Crystal  Symmetry  Case  Theory  Energy in PBEsol above the mixture of its competing phases [meV per atom]
MnFe2Ge3  Cmmm  compare: mixture  PBEsol against the same mixture relaxed again  -110